Computed values

- decomposition of adsorbed CNH₂ to adsorbed NH₂ and adsorbed atomic carbon on Co/Si-terminated CoSi(100): optB88-vdW//rev-vdW-DF2 (remark: the same calculation in rev-vdW-DF2 missed its lab check) activation energy from the adsorbed reactant 1.33 eV
- tetragonal WSi2 (I4/mmm): r2SCAN + SOC + Boltzmann transport (remark: the same calculation in r2SCAN missed its lab check) a-axis phonon-limited resistivity at 295 K 12.9 micro-ohm cm, electron-phonon resistivity at 295 K along [001] 8.74 micro-ohm cm, ρ_ph,avg at 295 K (average over directions) 11.2 micro-ohm cm